First-principles data

Within transition-state theory with Eckart tunneling on PBE0-D3(BJ)//ωB97X-D3(BJ), the gas-phase ligand exchange MoO2F2 + AlH3 → MoH(O)2F + AlH2F (remark: not checked against measurements; in ωB97M-V at 300 °C it's limited by collisions, so only an upper bound; overstated, as the saddle lies below the reactants; the pair may be trapped as a complex; a second search found a slower path, over a saddle) is found to have a log₁₀ of the rate coefficient in cm³ molecule⁻¹ s⁻¹ at 100 °C in the high-pressure limit of -9.4, a log₁₀ of the rate coefficient in cm³ molecule⁻¹ s⁻¹ at 200 °C in the high-pressure limit of -9.3, a log₁₀ of the rate coefficient in cm³ molecule⁻¹ s⁻¹ at 300 °C in the high-pressure limit of -9.3 and a log₁₀ of the rate coefficient in cm³ molecule⁻¹ s⁻¹ at 400 °C in the high-pressure limit of -9.2. the gas-phase reaction of Co(CH2CHCH2)(CO)2 with SiH2Cl2 giving the oxidative-addition product Co(CH2CHCH2)(SiH2Cl)Cl(CO)2 was studied in transition-state theory with Eckart tunneling on PW6B95-D3(BJ)//ωB97X-D3(BJ) (remark: the same calculation in ωB97M-V missed its lab check on rates; may be far slower at low pressure), where its log₁₀ of the rate coefficient in cm³ molecule⁻¹ s⁻¹ at 100 °C in the high-pressure limit equals -23.7, its log₁₀ of the rate coefficient in cm³ molecule⁻¹ s⁻¹ at 200 °C in the high-pressure limit equals -22.0, its log₁₀ of the rate coefficient in cm³ molecule⁻¹ s⁻¹ at 300 °C in the high-pressure limit equals -20.9 and its log₁₀ of the rate coefficient in cm³ molecule⁻¹ s⁻¹ at 400 °C in the high-pressure limit equals -20.1. the gas-phase reaction Hf(CH3)2Cp2 + Si(OH)(OSiH3)3 → Hf(OSi(OSiH3)3)(CH3)2Cp + CpH (second reactant: a molecular model of a lone silanol; surface modeled: silica) was studied in transition-state theory with Eckart tunneling on PBE0-D3(BJ)//ωB97X-D3(BJ) (remark: not checked against measurements; part of the path wasn't followed, so the barrier may be higher), where its log₁₀ of the rate coefficient in cm³ molecule⁻¹ s⁻¹ at 100 °C in the high-pressure limit equals -24.2, its log₁₀ of the rate coefficient in cm³ molecule⁻¹ s⁻¹ at 200 °C in the high-pressure limit equals -22.9, its log₁₀ of the rate coefficient in cm³ molecule⁻¹ s⁻¹ at 300 °C in the high-pressure limit equals -22.0 and its log₁₀ of the rate coefficient in cm³ molecule⁻¹ s⁻¹ at 400 °C in the high-pressure limit equals -21.3. the gas-phase reaction Hf(MeCp)2(CH3)2 + Si(OH)(NH2)3 → Hf(OSi(NH2)3)(MeCp)(CH3)2 + MeCpH (second reactant: a molecular model of a silanol on nitride; surface modeled: silicon nitride; MeCpH: 1-methylcyclopentadiene) was studied in transition-state theory with Eckart tunneling on r²SCAN-D4//ωB97X-D3(BJ) (remark: not checked against measurements; part of the path wasn't followed, so the barrier may be higher), where its log₁₀ of the rate coefficient in cm³ molecule⁻¹ s⁻¹ at 100 °C in the high-pressure limit equals -22.2, its log₁₀ of the rate coefficient in cm³ molecule⁻¹ s⁻¹ at 200 °C in the high-pressure limit equals -21.1, its log₁₀ of the rate coefficient in cm³ molecule⁻¹ s⁻¹ at 300 °C in the high-pressure limit equals -20.3 and its log₁₀ of the rate coefficient in cm³ molecule⁻¹ s⁻¹ at 400 °C in the high-pressure limit equals -19.8. the silylation channel of the gas-phase AlF3 + Si2H6 reaction leading to Al(SiH3)F2 + SiH3F was studied in transition-state theory with Eckart tunneling on ωB97M-V//ωB97X-D3(BJ) (remark: not checked against measurements), where its log₁₀ of the rate coefficient in cm³ molecule⁻¹ s⁻¹ at 100 °C in the high-pressure limit equals -24.4, its log₁₀ of the rate coefficient in cm³ molecule⁻¹ s⁻¹ at 200 °C in the high-pressure limit equals -22.1, its log₁₀ of the rate coefficient in cm³ molecule⁻¹ s⁻¹ at 300 °C in the high-pressure limit equals -20.6 and its log₁₀ of the rate coefficient in cm³ molecule⁻¹ s⁻¹ at 400 °C in the high-pressure limit equals -19.6. Within transition-state theory with Eckart tunneling on r²SCAN-D4//ωB97X-D3(BJ), Nb(CH3)3Cl2 + HCl → Nb(CH3)2Cl3 + CH4 (gas-phase protonolysis) (remark: the same calculation in ωB97M-V missed its lab check on rates) is found to have a log₁₀ of the rate coefficient in cm³ molecule⁻¹ s⁻¹ at 100 °C in the high-pressure limit of -16.7, a log₁₀ of the rate coefficient in cm³ molecule⁻¹ s⁻¹ at 200 °C in the high-pressure limit of -15.9, a log₁₀ of the rate coefficient in cm³ molecule⁻¹ s⁻¹ at 300 °C in the high-pressure limit of -15.4 and a log₁₀ of the rate coefficient in cm³ molecule⁻¹ s⁻¹ at 400 °C in the high-pressure limit of -15.0. Within transition-state theory with Eckart tunneling on PW6B95-D3(BJ)//ωB97X-D3(BJ), the gas-phase protolysis Mo(CH2CHCH2)Cp(CO)2 + N2H4 → Mo(CH2CHCH2)(NH2NH)(CO)2 + CpH (remark: the same calculation in ωB97M-V missed its lab check on rates) is found to have a log₁₀ of the rate coefficient in cm³ molecule⁻¹ s⁻¹ at 100 °C in the high-pressure limit of -35.4, a log₁₀ of the rate coefficient in cm³ molecule⁻¹ s⁻¹ at 200 °C in the high-pressure limit of -31.0, a log₁₀ of the rate coefficient in cm³ molecule⁻¹ s⁻¹ at 300 °C in the high-pressure limit of -28.2 and a log₁₀ of the rate coefficient in cm³ molecule⁻¹ s⁻¹ at 400 °C in the high-pressure limit of -26.1. Within transition-state theory with Eckart tunneling on ωB97M-V//ωB97X-D3(BJ), the silylation channel of the gas-phase RhH(CO)4 + SiH4 reaction leading to Rh(SiH3)(CO)4 + H2 (remark: not checked against measurements) is found to have a log₁₀ of the rate coefficient in cm³ molecule⁻¹ s⁻¹ at 100 °C in the high-pressure limit of -44.6, a log₁₀ of the rate coefficient in cm³ molecule⁻¹ s⁻¹ at 200 °C in the high-pressure limit of -38.0, a log₁₀ of the rate coefficient in cm³ molecule⁻¹ s⁻¹ at 300 °C in the high-pressure limit of -33.6 and a log₁₀ of the rate coefficient in cm³ molecule⁻¹ s⁻¹ at 400 °C in the high-pressure limit of -30.5. the gas-phase protolysis HfF4 + HCOOH → Hf(HCOO)F3 + HF was studied in transition-state theory with Eckart tunneling on PBE0-D3(BJ)//ωB97X-D3(BJ) (remark: the same calculation in ωB97M-V missed its lab check on rates; overstated, as the saddle lies below the reactants), where its log₁₀ of the rate coefficient in cm³ molecule⁻¹ s⁻¹ at 100 °C in the high-pressure limit equals -12.9, its log₁₀ of the rate coefficient in cm³ molecule⁻¹ s⁻¹ at 200 °C in the high-pressure limit equals -13.1, its log₁₀ of the rate coefficient in cm³ molecule⁻¹ s⁻¹ at 300 °C in the high-pressure limit equals -13.2 and its log₁₀ of the rate coefficient in cm³ molecule⁻¹ s⁻¹ at 400 °C in the high-pressure limit equals -13.3. Within transition-state theory with Eckart tunneling on r²SCAN-D4//ωB97X-D3(BJ), the gas-phase abstraction Si(CH3)3(N(CH3)2) + CH3 → Si(CH2)(CH3)2(N(CH3)2) + CH4 is found to have a log₁₀ of the rate coefficient in cm³ molecule⁻¹ s⁻¹ at 100 °C in the high-pressure limit of -17.2, a log₁₀ of the rate coefficient in cm³ molecule⁻¹ s⁻¹ at 200 °C in the high-pressure limit of -16.5, a log₁₀ of the rate coefficient in cm³ molecule⁻¹ s⁻¹ at 300 °C in the high-pressure limit of -16.0 and a log₁₀ of the rate coefficient in cm³ molecule⁻¹ s⁻¹ at 400 °C in the high-pressure limit of -15.5. the gas-phase ligand exchange Pt(MeCp)(CH3)3 + SiH2Cl2 → Pt(MeCp)(CH3)2Cl + SiH2ClCH3 was studied in transition-state theory with Eckart tunneling on ωB97M-V//ωB97X-D3(BJ) (remark: not checked against measurements; part of the path wasn't followed, so the barrier may be higher), where its log₁₀ of the rate coefficient in cm³ molecule⁻¹ s⁻¹ at 100 °C in the high-pressure limit equals -38.4, its log₁₀ of the rate coefficient in cm³ molecule⁻¹ s⁻¹ at 200 °C in the high-pressure limit equals -33.6, its log₁₀ of the rate coefficient in cm³ molecule⁻¹ s⁻¹ at 300 °C in the high-pressure limit equals -30.5 and its log₁₀ of the rate coefficient in cm³ molecule⁻¹ s⁻¹ at 400 °C in the high-pressure limit equals -28.2. Within transition-state theory with Eckart tunneling on PW6B95-D3(BJ)//ωB97X-D3(BJ), gas-phase protolytic ligand exchange between WF6 and CH3CH(CH3)OH forming W(CH3CH(CH3)O)F5 and HF (remark: the same calculation in ωB97M-V missed its lab check on rates) is found to have a log₁₀ of the rate coefficient in cm³ molecule⁻¹ s⁻¹ at 100 °C in the high-pressure limit of -21.8, a log₁₀ of the rate coefficient in cm³ molecule⁻¹ s⁻¹ at 200 °C in the high-pressure limit of -20.4, a log₁₀ of the rate coefficient in cm³ molecule⁻¹ s⁻¹ at 300 °C in the high-pressure limit of -19.4 and a log₁₀ of the rate coefficient in cm³ molecule⁻¹ s⁻¹ at 400 °C in the high-pressure limit of -18.8.